HSE06 run on AgYSr2Se4 (P2/m), neutral vacant Y site (Va_Y), 32-atom cell, from the pure elements (remark: doubtful: it includes the strain energy of another functional's geometry) finished: formation enthalpy = 8.72 eV
MACE-MPA-0 (machine-learned potential) run on PbPdF6 (R-3m), neutral vacant Pb site (Va_Pb), 32-atom cell, from the pure elements finished: formation enthalpy = 6.89 eV
MACE-MPA-0 (machine-learned potential) run on Al2GaZr (P4/mmm), neutral vacant Zr site (Va_Zr), 32-atom cell, from the pure elements finished: formation enthalpy = 1.82 eV
rVV10 run on Sn4S6SeTe (P3m1), neutral vacant S site (Va_S) (site 5 of 6), 36-atom cell, from the pure elements finished: formation enthalpy = 1.26 eV
r2SCAN run on AlMgNa2F7 weberite, neutral vacant Na site (Va_Na) (4-fold site), 44-atom cell, from the pure elements finished: formation enthalpy = 7.15 eV
PBEsol run on Al3IrMg2 (P63/mmc), neutral Al-on-Mg antisite defect (Al_Mg), 36-atom cell, from the pure elements finished: formation enthalpy = 0.42 eV
r2SCAN run on ZrSc6Se8 (I4/mmm), neutral vacant Se site (Va_Se) (5-fold site), 30-atom cell, from the pure elements (remark: doubtful) finished: formation enthalpy = 3.95 eV
SevenNet-0 (machine-learned potential) run on TiSn3S4Se4 (C2), neutral Se vacancy (site 1 of 2), 24-atom cell, from the pure elements finished: formation enthalpy = 0.75 eV
PET-OMat-S (machine-learned potential) run on La2Pt4ZnGa3 (P-4m2), neutral Ga vacancy (5-fold site), 30-atom cell, from the pure elements finished: formation enthalpy = 1.87 eV
r2SCAN+SOC run on Ag9In2Ga (P4/mmm), neutral In vacancy, 24-atom cell, from the pure elements (remark: doubtful: it includes the strain energy of another functional's geometry) finished: formation enthalpy = 0.80 eV
r2SCAN run on GaAu2Sr5 (Fmmm), neutral vacant Sr site (Va_Sr) (4-fold site), 32-atom cell, from the pure elements finished: formation enthalpy = 0.59 eV
PBEsol run on PbAuNaTe2 (P-1), neutral Pb interstitial (Pb_i), 30-atom cell, from the pure elements finished: formation enthalpy = 1.35 eV
LDA run on Ga5In2Sb7 (R3m), neutral vacant Ga site (Va_Ga) (site 4 of 5), 42-atom cell, from the pure elements (remark: doubtful: it includes the strain energy of another functional's geometry) finished: formation enthalpy = 2.41 eV
HSE06 run on TiTaIr2 (P4/mmm), neutral Ti vacancy, 32-atom cell, from the pure elements (remark: doubtful: it includes the strain energy of another functional's geometry) finished: formation enthalpy = 2.97 eV
SevenNet-l3i5 (machine-learned potential) run on In7P2Sb5 (Cm), neutral vacant P site (Va_P) (site 2 of 2), 42-atom cell, from the pure elements finished: formation enthalpy = 1.21 eV
HSE06 run on HgZnTe2 (P1), neutral Te vacancy (site 5 of 6), 24-atom cell, from the pure elements finished: formation enthalpy = 1.49 eV
SevenNet-l3i5 (machine-learned potential) run on Cu3Ba4O6Se (Im-3m), neutral O interstitial (O_i), 28-atom cell, from the pure elements finished: formation enthalpy = -0.56 eV
HSE06 run on ZrHf4CN4 (I4mm), neutral C interstitial (C_i), 50-atom cell, from the pure elements (remark: doubtful: it includes the strain energy of another functional's geometry) finished: formation enthalpy = 4.11 eV
MACE-MPA-0 (machine-learned potential) run on Hf5ZrRu6 (Cmmm), neutral Ru-on-Hf antisite (site 2 of 3), 36-atom cell, from the pure elements finished: formation enthalpy = 2.94 eV
LDA run on Cu2Ca2Sr (Cc), neutral Cu-on-Ca antisite defect (Cu_Ca) (3-fold site), 30-atom cell, from the pure elements (remark: doubtful: it includes the strain energy of another functional's geometry) finished: formation enthalpy = 1.62 eV
PBEsol run on Tl3Fr2I5 (C2/m), neutral vacant Tl site (Va_Tl) (5-fold site), 30-atom cell, from the pure elements finished: formation enthalpy = 1.57 eV
HSE06 run on ordered ZnS0.25Se0.75 (P3m1), neutral Cu interstitial (Cu_i), 32-atom cell, from the pure elements (remark: doubtful: it includes the strain energy of another functional's geometry) finished: formation enthalpy = 2.76 eV
r2SCAN run on Sn3AuSr3 (P-1), neutral vacant Sn site (Va_Sn) (next to 2 Sn), 28-atom cell, from the pure elements finished: formation enthalpy = 1.95 eV
HSE06 run on SnMnAgSe4 (Imma), neutral Sn interstitial (Sn_i), 28-atom cell, from the pure elements (remark: doubtful: it includes the strain energy of another functional's geometry) finished: formation enthalpy = -0.74 eV